{"compound": "ScNiAl4", "space_group": "Pmma", "method": "r2SCAN", "lightness in the CIE L*a*b* color space": 83, "CIELAB red-green coordinate a*": 0.00, "b*": 2, "chroma (C*ab)": 2}
{"compound": "La2PdGe3", "space_group": "Fmmm", "method": "r2SCAN", "lightness in the CIE L*a*b* color space": 74, "CIELAB red-green coordinate a*": -1, "b*": 2, "chroma (C*ab)": 2}
{"compound": "Ag5 Au6 Ga1", "space_group": "Immm", "method": "r2SCAN", "lightness in the CIE L*a*b* color space": 90, "CIELAB red-green coordinate a*": 0.00, "b*": 20, "chroma (C*ab)": 20}
{"compound": "Ba1 Ge2 Mn2", "space_group": "I4/mmm", "method": "r2SCAN", "lightness in the CIE L*a*b* color space": 74, "CIELAB red-green coordinate a*": 0.00, "b*": 4, "chroma (C*ab)": 4}
{"compound": "SrAg2InS4", "space_group": "I-42m", "method": "r2SCAN", "lightness in the CIE L*a*b* color space": 54, "CIELAB red-green coordinate a*": -2, "b*": -7, "chroma (C*ab)": 7}
{"compound": "La1 Ru2 Sb2", "space_group": "I4/mmm", "method": "r2SCAN", "lightness in the CIE L*a*b* color space": 73, "CIELAB red-green coordinate a*": -1, "b*": 7, "chroma (C*ab)": 7}
{"compound": "Mo1 Nb8 W2", "space_group": "C2/m", "method": "r2SCAN", "lightness in the CIE L*a*b* color space": 81, "CIELAB red-green coordinate a*": 2, "b*": 1, "chroma (C*ab)": 2}
{"compound": "Y6GeC2Se3", "space_group": "C2/m", "method": "r2SCAN", "lightness in the CIE L*a*b* color space": 64, "CIELAB red-green coordinate a*": 0.00, "b*": 7, "chroma (C*ab)": 7}
{"compound": "Cu2 Ga1 Sc3", "space_group": "P4/mmm", "method": "r2SCAN", "lightness in the CIE L*a*b* color space": 74, "CIELAB red-green coordinate a*": 3, "b*": 7, "chroma (C*ab)": 7}
{"compound": "Pd1 Pt4 W1", "space_group": "Pmmm", "method": "r2SCAN", "lightness in the CIE L*a*b* color space": 86, "CIELAB red-green coordinate a*": 0.00, "b*": 1, "chroma (C*ab)": 1}
{"compound": "Hf1 Ir5 Y4", "space_group": "P4/mmm", "method": "r2SCAN", "lightness in the CIE L*a*b* color space": 76, "CIELAB red-green coordinate a*": 4, "b*": 20, "chroma (C*ab)": 20}
{"compound": "Al1 Pt6 Ta1", "space_group": "P4/mmm", "method": "r2SCAN", "lightness in the CIE L*a*b* color space": 81, "CIELAB red-green coordinate a*": 0.00, "b*": -3, "chroma (C*ab)": 3}
{"compound": "TaW2", "space_group": "I4/mmm", "method": "r2SCAN", "lightness in the CIE L*a*b* color space": 78, "CIELAB red-green coordinate a*": 2, "b*": 2, "chroma (C*ab)": 3}
{"compound": "CaMg4Pd15", "space_group": "P4/mmm", "method": "r2SCAN", "lightness in the CIE L*a*b* color space": 80, "CIELAB red-green coordinate a*": 0.00, "b*": -1, "chroma (C*ab)": 1}
{"compound": "Ag4 Ge1 P10", "space_group": "R3m", "method": "r2SCAN", "lightness in the CIE L*a*b* color space": 68, "CIELAB red-green coordinate a*": -1, "b*": 0.00, "chroma (C*ab)": 1}
{"compound": "Zr3Ti2Sn3", "space_group": "P63/mcm", "method": "r2SCAN", "lightness in the CIE L*a*b* color space": 78, "CIELAB red-green coordinate a*": 3, "b*": 6, "chroma (C*ab)": 7}
{"compound": "Ga3 Pd4 Sb1 Sr2", "space_group": "P4̄m2", "method": "r2SCAN", "lightness in the CIE L*a*b* color space": 85, "CIELAB red-green coordinate a*": -1, "b*": 12, "chroma (C*ab)": 12}
{"compound": "Ca1 Cu1 Ga1 Mg1", "space_group": "C2/m", "method": "r2SCAN", "lightness in the CIE L*a*b* color space": 84, "CIELAB red-green coordinate a*": 0.00, "b*": 4, "chroma (C*ab)": 5}
{"compound": "Cu1 Rh4 Zn3", "space_group": "I4/mmm", "method": "r2SCAN", "lightness in the CIE L*a*b* color space": 76, "CIELAB red-green coordinate a*": 0.00, "b*": -4, "chroma (C*ab)": 4}
{"compound": "Al1 Fe1 Ru1 Si1", "space_group": "F4̄3m", "method": "r2SCAN", "lightness in the CIE L*a*b* color space": 73, "CIELAB red-green coordinate a*": -4, "b*": 8, "chroma (C*ab)": 9}
{"compound": "Zr3Rh2Au", "space_group": "P4/mmm", "method": "r2SCAN", "lightness in the CIE L*a*b* color space": 75, "CIELAB red-green coordinate a*": 11, "b*": 18, "chroma (C*ab)": 21}
{"compound": "Ga1 Sr1 Zn2", "space_group": "Amm2", "method": "r2SCAN", "lightness in the CIE L*a*b* color space": 79, "CIELAB red-green coordinate a*": 1, "b*": -4, "chroma (C*ab)": 4}
{"compound": "SrPt2Sb2", "space_group": "I4/mmm", "method": "r2SCAN", "lightness in the CIE L*a*b* color space": 81, "CIELAB red-green coordinate a*": -6, "b*": 2, "chroma (C*ab)": 7}
{"compound": "YCu2Al", "space_group": "R-3m", "method": "r2SCAN", "lightness in the CIE L*a*b* color space": 80, "CIELAB red-green coordinate a*": -4, "b*": 11, "chroma (C*ab)": 12}